First-principles data

When Cd4 Mg2 S5 Te1 (Cm) is calculated with PET-OMAD-S (machine-learned potential), the bulk modulus is 54 GPa.